Simulation summary

Crystal; Case; Theory; Remark; Charge state stable throughout the band gap of amorphous InGaZnO4 [e]
Ga_Si point defect close to the interface of amorphous SiO2 on amorphous InGaZnO4; a-SiO2 side, 5.7 Å from interface 1, site with 4 O nearest neighbors; TASK; "one site in one model; shallow levels aren't counted"; -1
Ga_Al point defect close to the interface of amorphous Al2O3 on amorphous InGaZnO4; a-Al2O3 side, 4.9 Å from interface 2, site with 5 O nearest neighbors; r2SCAN meta-GGA; "one site in one model; shallow levels aren't counted"; 0.00